Computed values

r2SCAN+rVV10 predicts that the reaction O-H* + HfCp2Me2 → O-Hf(C5H5)2Me* + CH4 (first ligand exchange) on hydroxylated (-111) surface of monoclinic HfO2, bearing 2.3 terminal and 2.3 bridging OH groups per square nanometre (1.31 nm² slab cell) (remark: not checked against measurements) has an adsorption energy before reaction (negative if bound) of -1.22 eV, a reaction energy (from the separated reactants to the separated products) of -2.57 eV, a reaction energy (from the separated reactants to the separated products, at the best site found) of -2.72 eV, a reaction energy (from the separated reactants to the adsorbed products, before desorption) of -2.94 eV and a desorption energy of the gaseous product of 0.37 eV.
HSE06-D3(BJ)//r2SCAN+rVV10 predicts that the reaction BH3(g) → BH2* + H* (dissociative adsorption) at the two atoms of one dimer (bare Ge and bare Ge) on clean Ge(001)-2×1, strained by +1.5% in its plane (2.64 nm² cell) (remark: not checked against measurements) has an adsorption energy before reaction (negative if bound) of -1.47 eV.
HSE06-D3(BJ)//r2SCAN+rVV10 with a ωB97M-V cluster correction gives the etch step (*Si)2(*SiCl)SiCl + HF(g) → (*Si)2SiClF + *SiHCl (HF breaking the Si-Si dimer bond) on Cl-terminated Si(100)-(2×1) (one Cl per dimer atom) (periodic slab with a lateral area of 1.18 nm²) (remark: not checked against measurements) an adsorption energy before reaction (negative if bound) of -0.13 eV and a reaction energy (from the separated reactants to the product) of -0.63 eV.
RPBE//r2SCAN+rVV10 gives the reaction SiH4(g) + H* → SiH3* + H2(g) (exchange with a surface group; the molecule's Si atom gives one of its own H atoms to the leaving group, and takes the surface's) at a surface Si atom at a step's edge on 4H-SiC(000-1) with bilayer steps and an adsorbed H layer (2.62 nm² slab cell) (remark: not checked against measurements) an adsorption energy before reaction (negative if bound) of 0.13 eV, a reaction energy (from the separated reactants to the separated products) of 0.52 eV, a reaction energy (from the separated reactants to the adsorbed products, before desorption) of 0.52 eV and a desorption energy of the gaseous product of 0.00 eV.